Calculated properties

atomic F adsorbed on bare tetragonal W2N(001), of the β-Mo2N type (surface coverage 0.68 /nm²) was studied in RPBE (remark: the same calculation in r2SCAN+rVV10 missed its lab check; the clean slab may have lower forms; the surface is metastable, as it has a lower form; a bond of the surface opens), where its Ead (negative values indicate attraction to the surface) equals -5.03 eV and its adsorption energy using one-half the total energy of free F2 as the zero equals -4.04 eV.

Within rev-vdW-DF2, O2 on the Ru(0001) surface covered by one monolayer of H occupying fcc threefold hollows (coverage 0.99 × 10¹⁴ cm⁻², molecular state) (remark: not checked against measurements; at best metastable, as a reacted form is lower in r2SCAN+rVV10; a bond of the surface opens) is found to have an Ead (negative values indicate attraction to the surface) of -0.74 eV.